DFT results

crystal	space group	functional	result
CaNi2P2	I4/mmm	r²SCAN+rVV10	density 5.22 g/cm³; energy above competing phases -46 meV/atom; cohesive energy 4.77 eV/atom; states at Fermi level 0.40 per eV per atom
La2Pd2I	C2/m	r²SCAN	net moment 0.0 μB per atom